First-principles data

Crystal & System & Theory & Remark & Valence band maximum below the vacuum level [eV] \\
\hline
silicon disulfide & 2D slab, bilayer, parallel stacking, S above subsurface S & HSE06+D3 & - & 7.02 \\
germanium phosphide & 2D slab, bilayer, parallel stacking, P above subsurface P & r2SCAN+D3(BJ) & - & 5.32 \\
scandium(III) selenide & 2D slab, bilayer, parallel stacking, Se over Se & r2SCAN+D3(BJ) & - & 6.66 \\
STeW & 2D slab, bilayer, parallel stacking, S over W & DFT-r2SCAN & doubtful & 3.14 \\
CaTlSCl & sheet, two layers, parallel, Tl over S & HSE12s & doubtful & 7.57 \\
neptunyl fluoride & 2D slab & BEEF-vdW & - & 7.80 \\
gallium selenide & 2D slab, bilayer, one layer rotated by 180°, Se over deeper-lying Se & MVS & - & 6.06 \\
InGaSSe2 & sheet, two layers, turned 180°, Se over In & HSE06+D3(BJ) & doubtful: the run may have ended in a false, metastable or unconverged electronic or spin state & 4.25 \\